Calculated properties

Formula  Symmetry  Case  Method  Remark  Result
low-cristobalite SiO2(101) with 4.9 single silanol groups per square nanometre  -  reaction O-AlEt2* + O3 → O-AlEt(CH2CH2-OOOH)* (oxidant's insertion; following O-H* + AlEt3 → O-AlEt2* + C2H6; the grafted Al is bonded to one O and one OH of the surface), A = 1.63 nm² per surface cell  transition-state theory on r2SCAN+rVV10  not checked against measurements; a higher saddle may lie on the way; a lower path may exist; a spin crossing wasn't calculated; a structure isn't fully relaxed; an electron probably moves on adsorption; its electronic state is in doubt; one determinant describes ozone poorly; the surface has already gained unpaired spins  log10 k_ads→TS (k in s⁻¹) at 100 °C -0.5; log10 k_ads→TS (k in s⁻¹) at 200 °C 2.0; log10 k_ads→TS (k in s⁻¹) at 300 °C 3.6; log10 k_ads→TS (k in s⁻¹) at 400 °C 4.8
aminated m-HfO2(001) with 3.8 bridging NH2/nm² and 3.8 bridging OH/nm²  -  O atom (bonded to Ru, and to Hf of the surface) of intact adsorbed RuO4, areal coverage of 0.95 per square nanometer  HSE06 ΔSCF on r2SCAN+rVV10 geometries  not checked against measurements; the surface is metastable, as it has a lower form; less sure, as electrons probably drifted into a level that the hole pulls down  O 1s XPS chemical shift referenced to the O atom bonded to Ru in the free RuO4 molecule -2.36 eV
oxidation by aqueous H2SO5 of the Si–Si bond in silicon modeled as a SiH(OH)2–SiH3 cluster  -  3 additional explicit waters, 1 M preassociated etchant, alternative (not the lowest) path, multistep oxidation  ωB97M-V/C-PCM//B3LYP-D4  this method missed its lab check  Gibbs free energy barrier at 25 °C (largest rise from the reactants or any preceding minimum) 94.7 kJ mol⁻¹
Si  Fd-3m  substitutional Se on the Si site at the interstitial-type Frank partial dislocation, Burgers vector 1/3⟨111⟩, line along ⟨110⟩, fault plane (111), core structure: 5/7 ring, with every atom fourfold, one defect per 15.4 Å of line  HSE06 on r2SCAN geometries  the same calculation in r2SCAN missed its lab check  binding energy to the dislocation (positive = attractive) for a mid-gap Fermi level, charge state 0 at the core and +1 in the bulk 1.35 eV; segregation energy to the dislocation for charge state +2, sign chosen so that positive means attraction 0.75 eV; segregation energy to the dislocation for charge state +1, sign chosen so that positive means attraction 1.08 eV; segregation energy to the dislocation for charge state 0, sign chosen so that positive means attraction 1.70 eV
hexagonal GaN  -  Zn dopant on a Ga site paired with a Li dopant on a Ga site, total magnetization (μB): 2 for q = +1, 1 for q = 0  HISS  such values missed their lab check  reorganisation energy λ for q = +1, starting at the q = 0 equilibrium geometry 1.05 eV; Huang-Rhys parameter for charge state +1, from the relaxed geometry of charge state 0 25; effective vibrational quantum ħΩ at charge +1 along the generalized coordinate Q between charge states +1 and 0 39 meV; reorganisation energy λ for q = 0, starting at the q = +1 equilibrium geometry 1.16 eV; Huang-Rhys parameter for charge state 0, from the relaxed geometry of charge state +1 25; effective vibrational quantum ħΩ at charge 0 along the generalized coordinate Q between charge states +1 and 0 44 meV
WN  Pm-3m  interstitial vanadium diffusion  RPBE on r2SCAN geometries  -  local magnetic moment on V in the most stable configuration 0.51 μ_B
an As dangling bond (backed by one As, one Ga and one In) with added Cl near the interface of Al2O3 on As-terminated In0.5Ga0.5As(001)  -  1.3 Å into the In0.5Ga0.5As from interface 2, the lower As-terminated (001) face of In0.5Ga0.5As against Al2O3  HISS  one site in one model; a lower structure may be missing; the passivant also bonds to other atoms; the passivant doesn't stay bonded at the defect; the defect moves or rebonds away from this site; a nearby site is lower; a lower state of another sort isn't counted; the same calculation in HSE06 missed its lab check  defect transition level (0/-1) above E_V of In0.5Ga0.5As 0.17 eV
Ti2AlC  P63/mmc  interstitial Ga  PBEsol on r2SCAN geometries  not checked against measurements  E_sol(Ga) vs. bulk Ga 0.25 eV
reaction CH3OH* → CH3* + OH* on Ru(0001) precovered with 1.3 dmpd per nm²  -  1.59 nm² cell, dmpd: 2,4-dimethylpentadienyl  harmonic transition-state theory on optB88-vdW//rev-vdW-DF2  the same calculation in rev-vdW-DF2 missed its lab check on clean surfaces' barriers; a structure isn't fully relaxed  log10(k_1/s⁻¹), forward step, T = 200 °C 0.7; log10(k_1/s⁻¹), forward step, T = 300 °C 3.1; log10(k_1/s⁻¹), forward step, T = 400 °C 4.9; log10 of the reverse reaction rate per site in s⁻¹ at unit coverages and 300 °C -4.1; log10(reaction probability per collision from the gas) at 300 °C, site blocking by the layer ignored -7.7
4H-SiC  -  Cd dopant on a C site, 4H crystal, h site of the C sublattice, uncharged defect, spin 2S = 2, mean over all directions  PBEsol (partly with r2SCAN force constants) + T-matrix and Boltzmann transport  the same calculation in r2SCAN missed its lab check; leaves out scattering by the defect's spin or reorientation; rough, as it's largely extrapolated to long waves; from a small supercell, whose images affect the defect strongly  k_L (300 K, defect conc. 1e21 cm⁻³) 32.7 W/(m K)
C54 TiSi2(001)/TiN(111) (N-terminated) coincidence interface with Cl at a substitutional Si site  -  a single solute atom per 1.38 nm², 7:19 in-plane cell ratio, misoriented by 4.2°, TiN strained -3.1%/-3.6%, shortest axis taken as a and longest as c  PBEsol  the same calculation in r2SCAN missed its lab check; an idealized interface, with no sites tried inside the TiN; may depend strongly on the coverage; the conductor would break within itself first; the fracture surfaces are metastable  Δ(2γ_int) per solute atom in the Rice-Wang model, solute on the TiSi2 fracture surface (negative = embrittling) -2.54 eV
C2H4(ads) → CH2CH(ads) + H(ads) on HfSi(210) (Si termination, b < c < a setting)  -  -  r2SCAN+rVV10//rev-vdW-DF2  the same calculation in rev-vdW-DF2 missed its lab check  forward activation barrier from the adsorbed reactant 0.77 eV; TS energy vs. gas-phase reactant -0.12 eV
the gas-phase dissociative ionization e⁻ + ZrCl3(NSi2H6) → ZrCl3 + NSi2H6⁺ (rearranged) + 2 e⁻  -  -  CCSD(T)//ωB97X-D3(BJ)  not checked against measurements  E_th (thermochemical, 0 K) 10.51 eV
second intermediate in the aqueous cleavage of the Ti-O bond of Ti(OH)3-OSi(OH)3 (a cluster model of a silicate of Ti) by HCl  -  3 further explicit waters, etchant at 1 mol/L, its parts already together, a path on which the metal first binds the new group; at this point: with the bond whole and a new group other than water on the metal  B3LYP-D4/C-PCM  -  internuclear distance of the scissile Ti–O bond to the leaving group 2.541 Å; angle between the newly bound group and the leaving group at the reaction center 85 degrees
wurtzite ZnS alloyed with Mg at 25% of the cation sites  -  no applied stress, one SQS realization with cell contents Zn36Mg12S48, uniformly poled (one domain)  r2SCAN  not checked against measurements  stiffness coefficient C11 115 GPa; stiffness coefficient C12 56 GPa; stiffness coefficient C13 45 GPa; stiffness coefficient C33 131 GPa; stiffness coefficient C44 26 GPa
vapor-phase ligand metathesis of SiHI2CH3 with Al(CH3)3 giving SiI2(CH3)2 and AlH(CH3)2  -  -  ωB97X-D3(BJ)  -  distance between the newly bonded Si and C atoms in the first product 1.85 Å; Mayer bond order (MBO) of the newly formed Si–C bond in the first product 1.18; Si Hirshfeld charge (first product) 0.30 e; length of the new aluminum–hydrogen bond in the second reaction product 1.59 Å; BO_Mayer(Al–H) of the new bond in product 2 0.94; Hirshfeld charge on Al in the second product 0.55 e
hydrogen loss from adsorbed Ti(CH3)Cl3 (Ti(CH3)Cl3* → Ti(CH2)Cl3* + H*) on the Si-terminated C54-TiSi2(111) slab carrying 8.8 preadsorbed CH3/nm²  -  in-plane cell area 1.36 nm²  r2SCAN+rVV10//rev-vdW-DF2  the same calculation in rev-vdW-DF2 missed its lab check on clean surfaces' barriers; the surface itself rearranges; an adsorbed state may be short-lived; it may split as it lands; the layer rearranges into a higher form than its reference, and a lower one may exist; may include a further rebuilding of the surface  forward activation barrier from the adsorbed reactant 2.06 eV
an As dangling bond (backed by two Ga and one As) near the interface of Al2O3 on As-terminated GaAs(001)  -  1.6 Å into the GaAs from interface 2, the lower As-terminated (001) face of GaAs against Al2O3, total charge 0, reaction: As-H → H in one of that atom's back bonds  HISS + transition-state theory with a kT/h prefactor  one path at one site in one model; the bonds that change differ from those named; the reactants have a lower arrangement; not checked against measurements  lg(k_f/s⁻¹), ZPE-corrected, at 125 °C 4.1; lg(k_f/s⁻¹), ZPE-corrected, at 400 °C 7.9
gas-phase oxidative addition WCp2 + HI → WHCp2I  -  -  ωB97M-V//ωB97X-D3(BJ)  this method missed its lab check on transition metals' reaction enthalpies; strong spin-orbit coupling is left out  enthalpy of reaction at 298 K -237.3 kJ mol⁻¹; free enthalpy of reaction Δ_rG at 100 °C and 1 bar -176.2 kJ mol⁻¹; free enthalpy of reaction Δ_rG at 200 °C and 1 bar -159.7 kJ mol⁻¹; free enthalpy of reaction Δ_rG at 300 °C and 1 bar -143.3 kJ mol⁻¹; free enthalpy of reaction Δ_rG at 400 °C and 1 bar -127.0 kJ mol⁻¹
Ia-3 In2O3 with 4.8×10²⁰ I atoms/cm³ occupying 1.04% of the O positions  -  neutral dopants in a periodic supercell, undoped r2SCAN lattice parameters, without SOC  r2SCAN  not checked against measurements  Ω_cell × rms electron–dopant matrix element M_kk′ for k and k′ 0.54 Å⁻¹ apart at 0.99 eV from the band edge 23 eV Å³
vapor-phase ligand metathesis of RuHCl(CO)3 with SiH4 giving RuH2(CO)3 and SiH3Cl  -  -  ωB97M-V//ωB97X-D3(BJ)  not checked against measurements; the saddle lies below the separated products  activation enthalpy at 298 K relative to the separated reactants on the singlet surface 0.8 kJ mol⁻¹
2H-MoS2  P63/mmc  interstitial H, total magnetization (μB): 0 for q = +1, 1 for q = 0  HSE06  -  ε(0/+) − E_v 0.91 eV; E_c − ε(0/+) 0.43 eV
rock-salt PbSe  Fm-3m  interstitial B  HSE06  a lower state may be missing; a further charge may be stable; this method missed its lab check  max. stable charge state q 3 e; lowest thermodynamically stable charge state 0.00 e
zinc-blende GaAs  -  Ti dopant on a Ga site, 1 × 10^20 defects per cm^3, each with charge -1 and 2 unpaired electrons, no phonon scattering by free carriers  HSE06 (partly with r2SCAN force constants) + T-matrix and Boltzmann transport  the same calculation in r2SCAN missed its lab check on dopants that give free carriers; the defect's scattering is probably a little low; leaves out scattering by the defect's spin or reorientation; from a small supercell, whose images affect the defect strongly  lattice thermal conductivity κ_L at 300 K for a boundary mean free path of 20 nm 6.31 W/(m K); lattice thermal conductivity κ_L at 300 K for a boundary mean free path of 100 nm 12.8 W/(m K); lattice thermal conductivity κ_L at 300 K for a boundary mean free path of 1000 nm 22.1 W/(m K)
surface reaction SiH3Cl* → SiH2Cl* + H* on NiSi (111), Ni/Si-terminated, carrying 1.9 Cp per nm² beforehand  -  in-plane cell area 1.54 nm²  harmonic transition-state theory on r2SCAN+rVV10//rev-vdW-DF2  the same calculation in rev-vdW-DF2 missed its lab check on clean surfaces' barriers; the surface itself rearranges  log10 of the reverse reaction rate per site in s⁻¹ at unit coverages and 300 °C 0.7; log10(reaction probability per collision from the gas) at 300 °C, site blocking by the layer ignored -0.1
VN  P-6m2  manganese impurity atoms dissolved, Δμ_i ≤ 0 and vacancy E_f ≥ 0 as the only bounds on the rich limits, no limits from other compounds  RPBE on r2SCAN geometries  the same calculation in r2SCAN missed its lab check; this route is in doubt  activation energy for N-vacancy-mediated diffusion at equilibrium under V-rich conditions, referenced to the most stable site 6.08 eV; equilibrium activation energy Q for diffusion via N vacancies in the N-rich limit, measured from its lowest-energy site 11.92 eV
gaseous Si2Cl6  -  name: hexachlorodisilane (HCDS)  binary-encounter-Bethe (BEB) theory on G0W0 levels//ωB97X-D3(BJ)  this method missed its lab check  total electron-impact ionization cross section at the peak 25.1 Å²
B3 AlAs  -  C_i migration, path: the lowest for long-range travel, charge -2  HSE06  not checked against measurements  E_mig 0.99 eV
dissociation of adsorbed H2 into 2 H adatoms on Mo(110) at an acetylacetonate coverage of 1.7 nm⁻²  -  1.75 nm² cell, acac: acetylacetonate  r2SCAN+rVV10//rev-vdW-DF2  the same calculation in rev-vdW-DF2 missed its lab check on clean surfaces' barriers; the search may have missed a lower arrangement of the layer  forward activation barrier from the adsorbed reactant 0.13 eV; activation energy of the reverse reaction from the separately adsorbed products 1.42 eV; TS energy vs. gas-phase reactant -0.41 eV
the gas-phase ligand exchange ZnCl2 + SiH(CH3)3 → ZnHCl + SiCl(CH3)3  -  -  PBE0-D3(BJ)//ωB97X-D3(BJ)  not checked against measurements  activation enthalpy at 298 K relative to the separated reactants on the singlet surface 66.6 kJ mol⁻¹
Na-substituted BaTiO3 perovskite (2 Na replacing Ba, 1 O vacancy, 8-f.u. cell)  -  0 K clamped monodomain response, lowest-energy atomic arrangement found, zero-stress geometry in Pm, axes a_pc ≤ b_pc ≤ c_pc  r2SCAN+rVV10 with PBEsol's Born charges and ε∞  this method missed its lab check; a very soft mode makes the permittivity uncertain along one axis; the cell is polar, so this may be a frozen ferroelectric's response; its force constants are noisier than usual  lowest principal value of the static dielectric constant κ 21.5; second-largest principal static dielectric constant 62.4; static relative permittivity ε_r (maximum principal value) 780
β-Ga2O3  -  Se dopant on an O site, charge +1, spin 1/2, on the O site with 3 Ga at a mean 1.91 Å, about C1 symmetry, nucleus: Ga with 5 O at 1.92 to 2.14 Å and 1 Se at 2.40 Å, 2.4 Å from the atom with the most spin  r2SCAN on HSE06 geometries  this charge is never the stable one; the isotropic part lacks core polarization; in a test radical the isotropic part was over 25% off the all-electron value  Fermi contact term for ⁶⁹Ga -37.6 MHz; dipolar hyperfine coupling T(⁶⁹Ga) (A∥ = A_iso + 2T) 0.48 MHz